DFT results

Compound & Space group & Method & Result \\
\hline
ordered Sr$_{0.75}$Ca$_{0.25}$O & Pm$\bar{3}$m & PBEsol, with HSE06's band energies & acoustic-mode share of the resistance to electron transport, to the nearest 5 percent 0.00 %; momentum relaxation time τ$_m$ of electrons 9 fs; electron mobility μ$_e$ along the most favorable axis, from full electron–phonon matrix elements 27 cm²/Vs; magnitude of the Seebeck coefficient at an electron concentration of 10¹⁸ cm⁻³ in that model 470 μV/K; electron density-of-states effective mass (HSE06) 1.21 m_0; μ(m*$_{DOS}$/m$_0$)^(3/2) for electrons 36 cm²/Vs \\
Sc$_3$AgS & Pnma & DFT-r2SCAN & formation enthalpy -0.9 eV per atom \\